Computed values

We ran rev-vdW-DF2 on HfMoSeTe₃ (P3m1, trigonal) ((0001) in-plane biaxial strain of -1%) and found that its lattice constant a is 3.608 Å, its lattice constant c is 13.84 Å, its density is 7.834 g/cm³, its mean distance to the nearest neighbour is 2.736 Å, its shortest distance from Hf to its first shell of neighbours is 2.644 Å and its longest distance from Hf to its first shell of neighbours is 2.895 Å.
When AlB3N4 (Pmm2) is calculated with PBE+D3(BJ), the lattice constant a is 2.639 Å, the lattice constant b is 6.643 Å, the lattice constant c is 4.705 Å, the density is 2.324 g/cm³, the mean distance to the nearest neighbour is 1.499 Å and the shortest distance from B to its first shell of neighbours is 1.366 Å.
We ran rev-vdW-DF2 on HfCl₃ (P3̄1m, trigonal) and found that its lattice constant a is 5.995 Å, its lattice constant c is 5.985 Å, its density is 5.079 g/cm³, its mean distance to the nearest neighbour is 2.509 Å and its shortest distance from Hf to another atom is 2.509 Å.
When Ga7P3Sb4 (R3m) (+2% uniaxial strain along [0001]) is calculated with DFT-PBEsol, the lattice constant a is 4.106 Å, the lattice constant c is 72.19 Å, the density is 5.047 g/cm³, the mean distance to the nearest neighbour is 2.481 Å, the shortest distance from Sb to its first shell of neighbours is 2.583 Å and the longest distance from Sb to its first shell of neighbours is 2.691 Å.